[GGA-PBEsol] CuAl2Se3I in Cm: E_f = -0.7 eV atom⁻¹
[HSE06+D3(BJ)] Hf₃SnSe₆Te₂ in Cm, no. 8 (remark: doubtful: it includes the strain energy of another functional's geometry): E_f = -1.1 eV atom⁻¹
[PET-OMat-S (machine-learned potential)] Sr4Pd6Zn2Al7Ga in I-42m: E_f = -0.6 eV atom⁻¹
[PET-MAD-S 1.6 (machine-learned potential)] KNa2Pb2Cl8 in P-1: E_f = -1.6 eV atom⁻¹
[PET-OMat-S (machine-learned potential)] HgZnSeTe in Pmn2₁, no. 31: E_f = -0.4 eV atom⁻¹
[HSE] MnFeNi2 in R3m (remark: doubtful: it includes the strain energy of another functional's geometry): E_f = 0.3 eV atom⁻¹
[PET-OMat-S (machine-learned potential)] Sc₂Ni₃Zn in P6₃/mmc, no. 194: E_f = -0.5 eV atom⁻¹
[SevenNet-l3i5 (machine-learned potential)] La₂Sc₄As₂S in Cm, no. 8: E_f = -1.0 eV atom⁻¹